1. AlN (wurtzite, compensated vacancies, cation sites 4.17% vacant, N sites 4.17% vacant), σ = 0, Al46N46 supercell, monodomain: hybrid DFT (HSE06) elastic constant C11 349 GPa, elastic constant C12 131 GPa, elastic constant C13 99 GPa, elastic constant C33 305 GPa, elastic constant C44 105 GPa
2. a free-standing (101) film of 6 cation layers cut from rutile (P42/mnm) TiO2, 2×1 cell, with 5 HF taken up on each face per 50 Å² cell: r2SCAN+rVV10 (remark: not checked against measurements; these methods wrongly put other TiO2 phases below rutile) formation energy from bulk rutile (P42/mnm) and free HF molecules at 0 K -295.3 meV per cation
3. a shorted capacitor of polar (Pca21) Hf0.5Zr0.5O2 (111) between Ru(0001) electrodes, 6 cation planes thick, ordered alloy, hcp Ru strained to fit the film, abrupt single-domain model, polarization counted from cubic fluorite, with W in place of all the outermost cations and 1 O added for each outermost cation at its top interface, polarized away from the top interface: LDA on r2SCAN+rVV10 geometries (remark: not checked against measurements; the film became distorted at an interface) electric field across the film thickness (negative when opposing the polarisation) 1.3 MV/cm
4. Ti2AlN MAX phase, (0001) single crystal, in-plane transport perpendicular to [11-20], fully diffuse surface scattering (p = 0): r2SCAN + a Boltzmann size-effect model (remark: not checked against measurements; its bulk resistivity comes from a calculation that missed its lab check) ρ_film (5 nm, 295 K) 22.2 μΩ·cm, ρ_film (10 nm, 295 K) 18.9 μΩ·cm, ρ_film (20 nm, 295 K) 17.3 μΩ·cm
5. gas-phase abstraction Rh(acac)3 + H → Rh(CH3C(O)CHC(CH2)O)(acac)2 + H2, acac: acetylacetonate: PBE0-D3(BJ)//ωB97X-D3(BJ) (remark: the same calculation in ωB97M-V missed its lab check on activation energies) 298 K activation enthalpy for the doublet channel measured from the separated-reactant asymptote 14.6 kJ mol⁻¹
6. intermediate in the gas-phase formation of CoH(CO)3 and AlH2(CH2CHCH2) from Co(CH2CHCH2)(CO)3 and AlH3 via ligand exchange, singlet spin state, has both the bonds the reaction breaks and those it forms, lies off the path: ωB97X-V r(Co–C) of the scissile bond 2.05 Å, MBO(Co–C) for the bond broken during the reaction 0.89, r(Al–H) of the scissile bond 1.85 Å, MBO(Al–H) for the bond broken during the reaction 0.38, cobalt–hydrogen distance for the bond that the reaction forms 1.53 Å, Co-H Mayer bond order (bond formed by the reaction) 0.51
7. GaAs (F-43m, no. 216), substitutional Se on the As sublattice at an anti-phase boundary on (110), after lateral translation from the ideal structure, q = +1, ΔE = E(defect at fault) − E(defect in bulk): HSE06 on r2SCAN geometries (VASP) (remark: not checked against measurements) segregation energy at a site with 1 arsenic and 3 gallium neighbours, 1.1 Å from the fault centre 0.389 eV, site energy at 3.0 Å from the fault center with 4 Ga neighbors -0.043 eV
8. gaseous Pd(OH), name: hydroxopalladium: ωB97X-D3(BJ) zero-point energy EZP 0.323 eV